Calculated properties

Task: estimate the GGA-PBE result for Nb₄NiP (P4/mcc).
Answer: formation energy per atom -0.47 eV per atom